Computed values

* triclinic Ag₂Zn₂Mo₃O₁₂ (P1): r2SCAN+U E_form -1.65 eV atom⁻¹
* orthorhombic Y₄HfN₅ (Immm): DFT (LDA) magnetic moment per atom 0.00 μ_B/atom
* tetragonal La₃Ti₂N₆ (I4/mmm): DFT-r2SCAN shear modulus μ 78 GPa, modulus of elasticity 201 GPa
* K3SbS3 (P213): r2SCAN+rVV10 volume per atom 29.5 Å³ per atom
* monoclinic Mg₁₇CdAl₁₁ (Cm): DFT-r2SCAN shear modulus μ 27 GPa, modulus of elasticity 68 GPa
* monoclinic As₂O₃ (P2₁): r2SCAN+D4 magnetic moment per atom 0.00 μ_B/atom
* spinel MgGa2O4 (Fd-3m): G0W0 with spin-orbit coupling calculated E_gap 6.00 eV
* orthorhombic LaAsS (Pnma): G0W0 with spin-orbit coupling calculated E_gap 0.69 eV